formula; space group; case; functional; result
ordered GaP0.4As0.6; I-4m2, No. 119; (001) in-plane biaxial strain of -0.8%; DFT-LDA; "lattice parameter along the a axis 3.878 Å; unit cell dimension c 27.77 Å; ρ_calc 5.053 g/cm³; mean distance to the closest neighbouring atom 2.373 Å; minimum first-shell coordination distance d_min of P 2.351 Å; distance from phosphorus to the furthest atom in its first coordination sphere 2.351 Å"
RbPbI2Br; P4/mmm; at 3 GPa; DFT (PBE); "lattice parameter along the a axis 6.115 Å; unit cell dimension c 5.710 Å; ρ_calc 4.872 g/cm³; mean distance to the closest neighbouring atom 3.201 Å; minimum first-shell coordination distance d_min of I 3.057 Å; distance from iodine to the furthest atom in its first coordination sphere 3.057 Å"
AsEuNSn; P3m1, No. 156; -; DFT (PBE); "lattice parameter along the a axis 3.691 Å; unit cell dimension c 7.749 Å; ρ_calc 6.532 g/cm³; mean distance to the closest neighbouring atom 2.370 Å"
NdCo2Ga4 intermetallic; Cmcm, No. 63; -; DFT (PBE); "lattice parameter along the a axis 15.03 Å; b-axis length 6.020 Å; unit cell dimension c 5.294 Å"